Computed values

Q: What does PET-OMat-S (machine-learned potential) give for Ag2ZnSiTe4 (space group I-4)?
A: The bulk elastic modulus is 41 GPa.

Task: estimate the PBEsol result for Ni4ZnAs3 (space group P-6m2).
Answer: bulk elastic modulus 151 GPa